Calculated properties

At the LDA on r2SCAN+rVV10 geometries level, a free-standing (001) film of 6 cation layers cut from tetragonal (P42/nmc) ZrO2 (indexed on a 3.6 × 3.6 × 5.2 Å cell, at +1.5% biaxial strain, bare) (remark: not checked against measurements; it may have no barrier to the lower form; only metastable) shows a surface energy (mean of both faces, relative to the equally strained crystal) of 1.59 J/m2, an energy relative to the bulk monoclinic (P21/c) phase without strain of 557.2 meV per cation and a magnitude of the difference between its faces' vacuum levels of 0.00 eV.